Calculated properties

| formula | symmetry | theory | result | observed |
|---|---|---|---|---|
| calcium metaborate | P6₃ | r²SCAN | density 3.34 g/cc; energy relative to the most stable decomposition products 29 meV atom⁻¹; crystal binding energy relative to isolated atoms 6.60 eV/atom | CaB2O4 (calciborite, Pccn): density = 2.885 g/cm³ (X-ray density) |
| Al₆Sb₄Te₃ | Imm2 | r²SCAN+rVV10 | density 4.33 g/cc; energy relative to the most stable decomposition products 6 meV atom⁻¹; crystal binding energy relative to isolated atoms 3.51 eV/atom | - |
| corundum-type chromia | - | r²SCAN+U | density 5.20 g/cc; energy relative to the most stable decomposition products -156 meV atom⁻¹ | density = 5.21 g/cm³ (specific gravity) |
| ZrTi2 | P6/mmm | r²SCAN | density 5.27 g/cc; energy relative to the most stable decomposition products 32 meV atom⁻¹; crystal binding energy relative to isolated atoms 4.97 eV/atom; D(EF) 0.80 per eV per atom | - |